First-principles data

compound  space group  case  theory  remark  result
BaPdAs  P-6m2  -  HSE06  -  calculated VBM–CBM gap 0.00 eV
YScIn2N4  P4/mmm  -  HSE06  doubtful  mh* (harmonic average over directions) 0.554 m_0
ZrTiS4Br4  C2  -  rVV10  -  cell volume per atom 25.6 A^3/atom
In5GaP5As  P3m1  +1% biaxial strain in the (11-20) plane  PET-OMat-S (machine-learned potential)  -  energy difference ΔE with respect to the unstrained lattice 1.971 meV per atom; average in-plane stress (σxx + σyy)/2 (tensile > 0) 1.189 GPa
Ge2TeS2  Cc  -  r²SCAN  -  Debye temperature ΘD from the average sound velocity 123.8 K
CaZnGe  P63mc  at 0.5 GPa  r²SCAN  doubtful: it relaxed to a cell whose proportions differ from the given one's by over 8%  cell volume per atom 21.4 A^3/atom
AgAuCuSbSe4  I-4  -  r²SCAN+D4  -  cell volume per atom 25.3 A^3/atom
PtRh3Cu2Al6  I4mm  -  r²SCAN+SOC  -  average DOS within approximately ±0.4 eV of the Fermi level 0.310 states/eV per atom
FrAu3S2  P-3m1  on the lattice of FrAg3S2  PBEsol  without LO-TO splitting  highest Γ-point phonon frequency 347 cm-1
MgCd2ZnSe4  R3m  -  WC  -  electron effective mass m* 0.09 m_0
Cr2MoVN4  P3m1  +2.4% biaxial strain in the (0001) plane, other dimensions held  r²SCAN  -  average DOS within approximately ±0.2 eV of the Fermi level 0.557 states/eV per atom; energy difference ΔE with respect to the unstrained lattice 23.79 meV per atom; average in-plane stress (σxx + σyy)/2 (tensile > 0) 17.30 GPa
nitratine (NaNO3)  -  -  DD-r²SCANH  -  calculated VBM–CBM gap 8.44 eV